Calculated properties

formula	symmetry	functional	result
ZnNpF6	Fm-3m	DFT-r2SCAN	local magnetic moment on Np 2.58 μB
BaScF6	R-3m	DFT-r2SCAN	local magnetic moment on F 0.17 μB
CrFe3	Cmmm	DFT-r2SCAN	local magnetic moment on Cr -0.61 μB
HgPuV2O8	C2/m	r2SCAN+U	local magnetic moment on Pu 3.55 μB
La5CoGa	C2/c	DFT-r2SCAN	local magnetic moment on Co 0.04 μB
EuOs4Sb12	Im-3	r2SCAN+rVV10	local magnetic moment on Eu 6.85 μB; local magnetic moment on Os -0.13 μB
Cs2IrBr6	Fm-3m	r2SCAN+rVV10	local magnetic moment on Ir 0.57 μB; local magnetic moment on Br 0.04 μB
LiFeV(P2O7)2	P1	r2SCAN+U	local magnetic moment on Fe 4.07 μB; local magnetic moment on V 0.82 μB
YCr5Fe7	Imm2	DFT-r2SCAN	local magnetic moment on Y -0.27 μB
FeNi3Rh	Cmcm	DFT-r2SCAN	local magnetic moment on Fe 3.16 μB; local magnetic moment on Rh 0.77 μB
Li3Mn3VS8	R-3m	DFT-r2SCAN	local magnetic moment on Mn 3.68 μB; local magnetic moment on V 1.53 μB
Ag2CuCl6	P21/c	r2SCAN+U+rVV10	local magnetic moment on Cu 0.59 μB